Calculated properties

[PBEsol on HSE06 geometries] sinoite (Si2N2O), Co incorporated on the Si sublattice (Co_{Si}), charge -1, spin 2, about C1 symmetry, nucleus: Co with 1 O at 1.79 Å and 3 N at 1.88 Å, part of the defect and with the most spin (remark: not checked against measurements): cobalt-59 electric quadrupole coupling constant eQV_zz/h = 144 MHz
[DD-PBE0 on HSE06 geometries] cubic Y2O3 (Ia-3), Co incorporated on the Y sublattice (Co_{Y}), charge -2, spin 1, on the Y site with 6 O at a mean 2.28 Å, about C1 symmetry, nucleus: Co with 3 O at 2.01 to 2.09 Å, part of the defect and with the most spin (remark: not checked against measurements): cobalt-59 electric quadrupole coupling constant eQV_zz/h = 53.1 MHz